Computed values

[PBEsol] CoSnSi [F-43m], at the lattice parameters of CoAlSi: DOS within ~0.2 eV of E_F = 0.340 states/eV per atom, average Fermi velocity = 7.883 10⁵ m/s, max. atomic spin moment m_s = 0.000 μ_B, polarization-averaged intraband plasma energy = 6.526 eV, direction-averaged ρλ = 9.477 10⁻¹⁶ Ω m²
[PBEsol] PdAu2In [P4/mmm]: DOS within ~0.2 eV of E_F = 0.444 states/eV per atom, average Fermi velocity = 6.830 10⁵ m/s, Hill shear modulus = 30.26 GPa, Hill Young's modulus E_H = 85.25 GPa, elastic constant C11 = 181.8 GPa, elastic constant C12 = 145.1 GPa
[LDA] Ba3La [Cmmm], at the lattice parameters of Ba3Sr: DOS within ~0.2 eV of E_F = 1.542 states/eV per atom, average Fermi velocity = 2.221 10⁵ m/s
[HSE06] GaGe [P4/nmm]: DOS within ~0.2 eV of E_F = 0.394 states/eV per atom
[vdW-DF-C09] Ca2Mg3Pd2 [C2/m], +2% biaxial strain in (001), no Poisson relaxation: DOS within ~0.2 eV of E_F = 0.508 states/eV per atom
[LDA] Sc2S [P-3m1]: DOS within ~0.2 eV of E_F = 1.046 states/eV per atom, average Fermi velocity = 2.075 10⁵ m/s
[mBEEF] TiV2C [Cmcm]: DOS within ~0.2 eV of E_F = 0.687 states/eV per atom
[HSE06] ZrCo2P2 [P-3m1]: DOS within ~0.2 eV of E_F = 0.462 states/eV per atom, Hill shear modulus = 93.45 GPa, Hill Young's modulus E_H = 242.4 GPa, elastic constant C11 = 302.0 GPa, elastic constant C12 = 142.1 GPa, elastic constant C13 = 145.0 GPa